Calculated properties

We ran DFT (LDA) on a neutral La self-interstitial in La₂ScGe₂ in P4/mbm (calculated in a cell of 30 atoms) and found that its N(E) within ~0.4 eV of E_F is 0.889 states/eV per atom.
When the (100) surface of SrMgHfPt₂ in I-4m2 (8.7 Å thick) is calculated with TM (remark: doubtful: it includes the strain energy of another functional's geometry), the surface energy per unit area is 1.36 J/m2.
We ran TM on a neutral Sn interstitial in Sn2Si4C5Ge in P2 (48-atom cell, from the pure elements) (remark: doubtful: it includes the strain energy of another functional's geometry) and found that its E_f is 4.85 eV.
We ran DFT-PBEsol on Nb₄CrN₅ in I4/m and found that its enthalpy of formation is -1.05 eV per atom.
We ran HSE12 on a two-dimensional structure of Hf₂ZrSnS₈ in C2/m (1L) and found that its calculated E_g is 2.13 eV.
We ran BLYP on the (100) surface of Ni₅Al₃ in Pbam (12.4 Å thick) (remark: doubtful: it includes the strain energy of another functional's geometry) and found that its surface energy per unit area is 1.64 J/m2.
When Sr₄Po₃S in Pm-3m is calculated with DFT (r2SCAN), the hole eff. mass (directional harmonic avg.) is 0.328 m₀, the Voigt–Reuss–Hill shear modulus is 22.10 GPa, the E_Hill is 54.55 GPa, the highest Gamma-point phonon wavenumber of the calculated cell is 135.6 cm^-1, the Poisson's ratio ν_H in the Hill approximation is 0.234 and the longitudinal wave velocity of the polycrystalline aggregate is 3.370 km/s.
We ran DFT (r2SCAN) on neutral Nb on the Ta site in TaNb₃W₂C₃ in P3m1 (calculated in a cell of 36 atoms) and found that its N(E) within ~0.4 eV of E_F is 0.366 states/eV per atom.
We ran hybrid DFT (HSE06) on the (10-10) surface of CoNi₂Cu₂ in P-3m1 (8.6 Å thick) and found that its calculated E_g is 0.00 eV.
When the (110) surface of La₂O in P4/mmm (12.8 Å thick) is calculated with BEEF-vdW, the N(E) within ~0.2 eV of E_F is 1.058 states/eV per atom.
We ran DFT-PBEsol on a slab cut parallel to the (010) plane of LaIrAl (roughly 8 angstroms thick, using the ordered phase's crystallographic axes, outermost aluminum atoms replaced by antimony) and found that its nearest-neighbor distance averaged over all atoms is 2.677 Å, its vertical height h between the lowest and highest atoms is 6.909 Å and its distance from a substituent to the closest unsubstituted atom of the slab is 2.639 Å.
We ran vdW-DF-cx on neutral interstitial H in RhPd₈ in I4/mmm (calculated in a cell of 27 atoms) and found that its N(E) within ~0.4 eV of E_F is 1.716 states/eV per atom.
We ran HSEsol+SOC on Ti₂MoAl in P4/mmm and found that its N(E) within ~0.2 eV of E_F is 0.446 states/eV per atom and its average v_F is 4.722 10⁵ m/s.
We ran v2-sregTM on a neutral Ba monovacancy in Ba₂CaBiO₆ in R-3 (calculated in a cell of 30 atoms) and found that its N(E) within ~0.4 eV of E_F is 0.975 states/eV per atom.
When the (100) surface of V₅Ga₃ in I-4m2 (9.1 Å thick) is calculated with r2SCAN+SOC, the N(E) within ~0.2 eV of E_F is 0.793 states/eV per atom.
We ran GFN1-xTB (tight binding) on a neutral Ge self-interstitial in Ge₂Si₃C₃ in Amm2 (calculated in a cell of 32 atoms) and found that its N(E) within ~0.4 eV of E_F is 0.158 states/eV per atom.